Calculated properties

compound; symmetry; system; functional; remark; result; measured
MoCrO6; Amm2; -; rev-vdW-DF2; -; harmonic mean of the directional hole effective masses 1.534 mₑ; -
KCoSe2; C2/c, No. 15; -; MACE-MPA-0 (machine-learned potential); not the ground state; V/N 26.6 A^3/atom; -
NbWCN; Pmma; -3% biaxial strain in the (001) plane; r2SCAN; -; "mean density of states in a window of roughly ±0.2 eV centred on EF 0.192 states/eV per atom; direction-averaged in-plane stress σip (positive for tension) -24.36 GPa"; -
SrBaRu2O6; Fm-3m, No. 225; at 2 GPa; AM05; -; "mean density of states in a window of roughly ±0.2 eV centred on EF 0.692 states/eV per atom; spin polarization near EF 8.47 %; maximum local spin moment 0.604 μB"; -
SrCuNiAs2; I-4m2, No. 119; +3% uniaxial strain along [100]; r2SCAN; -; calculated band-gap energy 0.00 eV; -
L12 Ni3Ge; Pm-3m; -; PBE; -; "Hill-averaged Poisson ratio 0.302; polycrystalline longitudinal sound velocity 5.805 km/s; shear sound speed (polycrystalline) 3.089 km/s; Debye temperature from elastic constants 455.8 K"; -
PdPt2NiSi2; R-3m, No. 166; -; LDA; -; formation enthalpy -0.39 eV atom⁻¹; -
ZrZnP; P-62m; +2.4% uniaxial strain along [0001], other dimensions held; PBE; -; "mean density of states in a window of roughly ±0.2 eV centred on EF 0.570 states/eV per atom; strain energy per atom 4.411 meV per atom; applied uniaxial stress (σ > 0 for tension) 3.908 GPa"; -
hafnium carbide; R3m, No. 160; -; PET-MAD-S 1.6 (machine-learned potential); -; V/N 15.8 A^3/atom; -
BAlP2; P3m1; -; PBEsol; -; "elastic modulus C33 303.4 GPa; elastic modulus C44 54.29 GPa"; -
HfSnSe4; P-3m1; -; PBE; doubtful: it includes the strain energy of another functional's geometry; formation enthalpy -0.84 eV atom⁻¹; -
Mo4Al2CO; P-3m1; -; MACE-MPA-0 (machine-learned potential); -; "elastic modulus C11 246.9 GPa; elastic modulus C12 154.2 GPa; elastic modulus C13 106.2 GPa; elastic modulus C33 323.3 GPa; elastic modulus C44 22.85 GPa"; -
Ta; Im-3m; at 3 GPa; PBEsol; -; "mean density of states in a window of roughly ±0.2 eV centred on EF 1.287 states/eV per atom; average Fermi velocity 6.222 10⁵ m/s; melting temperature 3189 K"; Ta (Im-3m) at ambient pressure: melting point = 3269 K (approximate)
La2Bi; I4/mmm; -; PBEsol; -; mean density of states in a window of roughly ±0.2 eV centred on EF 1.347 states/eV per atom; -
MgFeF4; Cmmm; -2.25% uniaxial strain along [001], other dimensions held; PBE; -; magnetization M 0.67 μB per atom; -
In3P2Sb; I-4m2, No. 119; -; PBEsol; -; "a 4.311 Å; lattice parameter c 18.25 Å; crystal density 5.172 g/cm^3; mean nearest-neighbour (NN) spacing 2.609 Å; minimum first-shell coordination distance d_min of P 2.576 Å; maximum first-shell bond length around phosphorus 2.579 Å"; -
ordered Ge0.25Si0.75O2; P3, No. 143; -0.8% uniaxial strain along [0001]; HSE06+D3(BJ); -; calculated direct band gap 6.671 eV; -
Ni2P2S3Se3; R3, No. 146; -; rev-vdW-DF2; -; magnetization M 0.00 μB per atom; -
ordered Si0.5Ge0.5; P3m1, No. 156; -; PBE; -; V/N 22.0 A^3/atom; -
In2AuCl3; P-3m1, No. 164; -; RPBE; -; calculated direct band gap 1.341 eV; -
cubic aluminum antimonide; -; -; RPBE+D3; -; bulk modulus K 53 GPa; bulk modulus = 57 GPa (zincblende, EDXD)
zirconium germanate; Pmmn, No. 59; -; LDA; -; CBM effective mass 0.29 mₑ; -
CdMgGa4O8; F-43m, No. 216; -2% biaxial strain in the (001) plane; PBE+D3; -; calculated band-gap energy 2.40 eV; -
Cs2TiCl6; Fm-3m; -; PW91; -; calculated direct band gap 2.280 eV; -
CdHgZnTe3; Imm2; -3% biaxial strain in the (001) plane; PBEsol; doubtful: the gap is so narrow that the bands may be inverted; harmonic mean of the directional hole effective masses 0.064 mₑ; -
Zr3Si3N8; C2, No. 5; -; WC; doubtful: it includes the strain energy of another functional's geometry; formation enthalpy -1.23 eV atom⁻¹; -
eta-Fe5Si3; -; -3.6% biaxial strain in the (0001) plane, other dimensions held; PET-OMat-S (machine-learned potential); -; "strain energy per atom 44.83 meV per atom; direction-averaged in-plane stress σip (positive for tension) -19.54 GPa"; -
GdAu3Ge; P4/nmm, No. 129; -; PBE+U; -; magnetization M 0.00 μB per atom; -
RuCoAl2; P4/mmm, No. 123; -; SevenNet-0 (machine-learned potential); -; "elastic modulus C44 72.97 GPa; Hill-averaged Poisson ratio 0.369; polycrystalline longitudinal sound velocity 6.193 km/s; shear sound speed (polycrystalline) 2.822 km/s; Debye temperature from elastic constants 406.1 K"; -
HfRe2; P6_3/mmc, No. 194; +1.5% biaxial strain in the (0001) plane; PBEsol; -; calculated band-gap energy 0.00 eV; unstrained HfRe2 (C14, P63/mmc): band gap = 0 eV (a metal, no gap)
cadmium sulfide; P3_121, No. 152; -; LDA; doubtful; formation enthalpy -0.66 eV atom⁻¹; CdS (P63mc): formation enthalpy = -161.9 kJ/mol (single crystal, 298 K)
Ge8S3Se2Te3; C2/m; at 3 GPa; PBE; -; V/N 22.1 A^3/atom; -